Simulation summary

With r2SCAN, we obtain for the (111) surface of C15 Laves phase BaPd2 (space group Fd-3m) (ending in Ba over 3 Pd) a work function φ of 1.82 eV.
Calculations on the (310) surface of FeNi2 (space group C2/m) (ending in FeNi2 over FeNi2) with r2SCAN yield a work function φ of 4.98 eV.
Calculations on the (001) surface of ZrMnIr (space group Imma) (ending in 2 Mn over Zr) with r2SCAN yield a work function φ of 4.00 eV.
With r2SCAN, we obtain for the (10-10) surface of Au2Al2Sn (space group P63/mmc) (ending in half a plane of Sn over AuAl) a work function φ of 4.38 eV.